We ran r²SCAN on HSE06 geometries on interstitial Ag in monoclinic HfO2 (P21/c) (charge 0, spin 1/2, about C1 symmetry, nucleus: Hf with 7 O at 2.06 to 2.27 Å and 1 Ag at 2.75 Å, 2.75 Å from the atom with the most spin) (remark: this charge is never the stable one) and found that its Voronoi spin population of the atom is 0.124 electrons.
When interstitial ruthenium in 4H-silicon carbide (4H polytype, charge -1, spin 1/2, about C1 symmetry, nucleus: Si with 4 C at 1.86 to 2.01 Å and 1 Ru at 2.28 Å, 2.28 Å from the atom with the most spin) is calculated with r²SCAN on HSE06 geometries, the Voronoi spin population of the atom is 0.006 electrons.